Computed values

At the HSE12s level, a thin (001)-oriented layer of Fe2Pd8Au (roughly 12 angstroms thick, using the ordered phase's crystallographic axes, outermost palladium atoms replaced by nickel) shows a calculated band gap of 0.00 eV. At the MS1 level, Cl substituting for Te in ScSbTe (space group I4/mmm) (1 out of 10) (remark: doubtful) shows a substitution energy of -0.86 eV. According to DFT-HSE06, HfZrTa4Mo2C6 (space group Pm) has a calculated band gap of 0.00 eV. At the DD-r2SCANH level, LiBaBiCl6 (space group P312) shows a calculated band gap of 6.15 eV.